First-principles data

Within r²SCAN+rVV10, the ligand transfer F* + TiCl4 → Cl* + TiFCl3, which hands Cl to a top Ga atom (originally bonded to 3 N and 3 F) on GaN(0001), with three F for every four top Ga atoms (1.40 nm² cell) (remark: this method missed its lab check on barriers; a higher saddle may lie on the way; a lower path may exist; a more strongly bound state lies off this path; other bonds change too; the polar slab has an unscreened field; the saddle may be that of another motion) is found to have an overall barrier including desorption (largest rise from any state to a later one) of 2.03 eV.

Within RPBE on rescaled rev-vdW-DF2 geometries, outward diffusion of B at the ferromagnetic Ni(100) surface (1.8 B atoms/nm², from its most stable site up to 2.15 Å deep to that on the surface) (remark: not checked against measurements; a host atom moved far off its site) is found to have an overall classical barrier height (ZPE excluded) of 0.57 eV.